Re diffusion along the (112̄1)[11̄00] symmetric tilt grain boundary in hcp Ru by RPBE (remark: the same calculation in r2SCAN missed its lab check) → Q ∥ [11̄00] (incl. any defect formation) 3.16 eV, Q ∥ [112̄6̄] (incl. any defect formation) 3.20 eV, minimum activation energy over directions, referenced to bulk diffusion -1.79 eV, activation energy of the triple product sδD_gb minus that of bulk diffusion (easiest direction) -1.83 eV
Zn diffusing along a symmetric Σ5 (310)[001] tilt boundary in BCC molybdenum by RPBE (remark: the same calculation in r2SCAN missed its lab check) → Q ∥ [001] (incl. any defect formation) 2.27 eV, Q ∥ [13̄0] (incl. any defect formation) 2.27 eV, minimum activation energy over directions, referenced to bulk diffusion -1.64 eV, activation energy of the triple product sδD_gb minus that of bulk diffusion (easiest direction) -1.95 eV
diffusion of Co along the fcc Ir Σ5 (210)[001] symmetric tilt GB by r²SCAN (remark: this method missed its lab check) → Q ∥ [001] (incl. any defect formation) 2.52 eV, Q ∥ [12̄0] (incl. any defect formation) 3.02 eV, minimum activation energy over directions, referenced to bulk diffusion -1.55 eV, activation energy of the triple product sδD_gb minus that of bulk diffusion (easiest direction) -1.76 eV
diffusion of Ga along the fcc Rh Σ5 (310)[001] symmetric tilt GB by RPBE (remark: the same calculation in r2SCAN missed its lab check; may depend on the cell's width) → Q ∥ [001] (incl. any defect formation) 1.91 eV, minimum activation energy over directions, referenced to bulk diffusion -1.71 eV, activation energy of the triple product sδD_gb minus that of bulk diffusion (easiest direction) -1.99 eV